Computed values

An In atom (neighbours O at 2.06, 2.11, 2.19 and 2.28 Å; H at 1.80 Å; nearest metal Ga at 3.23 Å; 1.8 Å from the defect) at an O vacancy holding one H (charge 0; as H on metal; the missing O was bonded to 4 In; nearest metals In at 2.2 Å, In at 2.3 Å, In at 2.6 Å, In at 2.7 Å and Ga at 3.6 Å) in low-density a-InGaZnO4 (ρ = 5.53 g/cm³) was studied in DFT-r2SCAN (remark: a learned potential made the glass; this form is never the stable one in HSE06), where its Ns↑ − Ns↓ in the atom's PAW sphere equals 0.010 electrons, its l = 1 projected spin population in the atom's PAW augmentation sphere equals 0.011 electrons and its d contribution to the atomic spin moment inside the PAW sphere equals 0.001 electrons.